Calculated properties

Within r2SCAN+rVV10, the (001) facet of powellite (calcium molybdate) is found to have a valence band maximum below the vacuum level of 7.72 eV. The (021) facet of orthorhombic magnesium manganese oxide (Mg3MnO4) (Cmmm, orthorhombic) was studied in r2SCAN+U, where its valence band maximum below the vacuum level equals 3.77 eV. The (010) surface of MgIn2SnN4 (Pc) was studied in r2SCAN+rVV10, where its valence band maximum below the vacuum level equals 5.08 eV. The (121) surface of vysotskite (PdS) (P42/m) was studied in DFT (r2SCAN), where its valence band maximum below the vacuum level equals 5.78 eV. Within r2SCAN+rVV10, the (001) surface of K9Sc6Sb7Se24 (C2/m) is found to have a valence band maximum below the vacuum level of 5.14 eV. The (001) surface of CaCu2O3 (Pmmn) was studied in r2SCAN+U+rVV10, where its valence band maximum below the vacuum level equals 2.30 eV. Within r2SCAN+rVV10, the (0001) facet of trigonal As1 S3 (P321, trigonal) is found to have a valence band maximum below the vacuum level of 5.75 eV. The (112) surface of YRhO3 (Pnma) was studied in DFT (r2SCAN), where its valence band maximum below the vacuum level equals 5.11 eV. Within DFT (r2SCAN), the (0001) facet of hexagonal sodium yttrium aluminum carbide (NaY2Al7C7) (P63/mmc, hexagonal) is found to have a valence band maximum below the vacuum level of 1.61 eV. The (11-23) facet of rhombohedral Cd1 Cu2 Ge3 S8 (R-3m, rhombohedral) was studied in DFT (r2SCAN), where its valence band maximum below the vacuum level equals 5.34 eV. Within r2SCAN+rVV10, the (100) surface of Sr3P2O (P4/mbm) is found to have a valence band maximum below the vacuum level of 2.46 eV. The (210) surface of LiSrAs (Pnma) was studied in r2SCAN+rVV10, where its valence band maximum below the vacuum level equals 3.89 eV. Within DFT (r2SCAN), the (131) surface of Y2Hf3N6 (C2/m) is found to have a valence band maximum below the vacuum level of 3.74 eV. Within DFT (r2SCAN), the (102) facet of tetragonal strontium zinc telluride (SrZn3Te4) (I-42m, tetragonal) is found to have a valence band maximum below the vacuum level of 5.76 eV. The (01-15) facet of rhombohedral Hf2 Mg1 N2 Se2 (R-3m, rhombohedral) was studied in r2SCAN+rVV10, where its valence band maximum below the vacuum level equals 5.37 eV. Within DFT (r2SCAN), the (10-2) surface of Na2Tl5Ag3Mg2Hg2S14 (P21) is found to have a valence band maximum below the vacuum level of 5.63 eV. Within DFT (r2SCAN), the (100) surface of Zn2PN3 (Cmc21) is found to have a valence band maximum below the vacuum level of 5.32 eV. The (0001) facet of hexagonal beryllium tantalum nitride (Be3TaN3) (P-6m2, hexagonal) was studied in DFT (r2SCAN), where its valence band maximum below the vacuum level equals 4.52 eV. The (011) facet of monoclinic vanadium antimonate (C2/c, monoclinic) was studied in r2SCAN+rVV10, where its valence band maximum below the vacuum level equals 6.26 eV. Within r2SCAN+rVV10, the (0001) facet of trigonal B3 S1 Se2 (P-3m1, trigonal) is found to have a valence band maximum below the vacuum level of 5.34 eV. Within DFT (r2SCAN), the (100) facet of orthorhombic Se4 Si1 Sn2 (Pnma, orthorhombic) is found to have a valence band maximum below the vacuum level of 4.79 eV. The (110) facet of pyrochlore indium germanate was studied in DFT (r2SCAN), where its valence band maximum below the vacuum level equals 6.80 eV. The (010) facet of orthorhombic As2 Se7 Sr10 (Pnnm, orthorhombic) was studied in DFT (r2SCAN), where its valence band maximum below the vacuum level equals 2.69 eV. The (0001) surface of BaThO3 (R-3) was studied in r2SCAN+rVV10, where its valence band maximum below the vacuum level equals 3.17 eV.